Computed values

| crystal | symmetry | system | functional | result |
|---|---|---|---|---|
| Al$_2$InN$_3$ | P3m1 | -3% uniaxial strain along [0001] | PBEsol on HSE06 bands + SOC | orientation-averaged electron mobility at room temperature 801.6 cm²/Vs; μ$_n$ (∥ stress, 300 K) 826.2 cm²/Vs; electron mobility μ$_e$ at room temperature averaged over directions normal to the stress axis 789.4 cm²/Vs; orientation-averaged mobility of holes at room temperature 30.81 cm²/Vs; μ$_h$ along the stress axis at room temperature 1.294 cm²/Vs; average hole mobility perpendicular to the stress at room temperature 45.57 cm²/Vs |
| LaMg$_2$Pt$_4$Sc$_2$Y | C222 | - | DFT-r2SCAN | density ρ 8.924 g/cc; avg. NN distance r$_{NN}$ 2.801 Å; unit cell dimension a 5.898 Å; length of lattice vector b 12.26 Å; c-axis length 5.903 Å; average distance from La to its 8 nearest neighbors 3.246 Å |